Calculated properties

1. CdAg2SiSe2S2 [C2, #5]: DFT (r2SCAN) magnetic moment 0.00 Bohr magnetons per atom
2. Al6La4SrO16 [Pm, #6]: DFT (r2SCAN) magnetic moment 0.00 Bohr magnetons per atom
3. CuLiK4As2 [C2/m, #12]: DFT (r2SCAN) magnetic moment 0.00 Bohr magnetons per atom
4. SnZn7Mg6Te7Se7 [R3, #146]: HSEsol magnetic moment 0.00 Bohr magnetons per atom
5. Au4Ti3N2 [P-3m1, #164]: DFT (r2SCAN) magnetic moment 0.00 Bohr magnetons per atom
6. Li2Ga2Ge2Si8Se2S [P-3m1]: r²SCAN+rVV10 magnetic moment 0.00 Bohr magnetons per atom
7. GaCa3 [Pm-3m, #221]: DFT (r2SCAN) magnetic moment 0.20 Bohr magnetons per atom
8. Hf15Mg16PbN32 [P-4m2, #115]: DFT (r2SCAN) magnetic moment 0.00 Bohr magnetons per atom
9. V7Si16 [F222, #22]: DFT (r2SCAN) (remark: the magnetic order is undecided) magnetic moment 0.03 Bohr magnetons per atom
10. SnCaGe [Cmcm, #63]: r²SCAN+rVV10 magnetic moment 0.00 Bohr magnetons per atom
11. Al2Ir6Sc6CsTe2 [P-4m2, #115]: DFT (r2SCAN) (remark: the magnetic order is undecided) magnetic moment 0.03 Bohr magnetons per atom
12. Sc5O4N2 [P-3m1, #164]: DFT (r2SCAN) magnetic moment 0.00 Bohr magnetons per atom